Simulation summary

Tl2MnHf2Se6 [C2/m] by r2SCAN+rVV10 -> mean Tl on-site force constant 26 N/m, mean Mn on-site force constant 55 N/m, mean Hf on-site force constant 140 N/m, mean Se on-site force constant 102 N/m
ordered Bi2Te0.5S2.5 [C2/m] by r2SCAN+rVV10 (remark: has imaginary modes) -> most negative vibrational frequency of the lattice -16 cm-1, maximum phonon frequency 292 cm-1